InGaSb<sub>2</sub> [#123] was studied in LAK (remark: doubtful: it includes the strain energy of another functional's geometry), where its energy of mixing from InSb and GaSb in the Fm-3m structure equals 33.23 meV/atom.